When Al5As3Se3 (No. 25) (at 1.5 GPa) is calculated with PBEsol, the electron band mass is 0.30 m_0.